Simulation summary

With r²SCAN, we obtain for Mg1 Ni2 Sb2 Zr1 [I-42d] a mass per unit volume of 7.05 g/cm^3, a decomposition energy ΔEd (compound minus competing phases) of -81 meV/atom and a cohesive energy per atom of 4.32 eV/atom.
With r²SCAN, we obtain for Pt1 Sn1 Sr1 [P-62m] (spin-paired calculation) a mass per unit volume of 9.21 g/cm^3, a cohesive energy per atom of 4.46 eV/atom and a DOS at EF of 0.42 per eV per atom.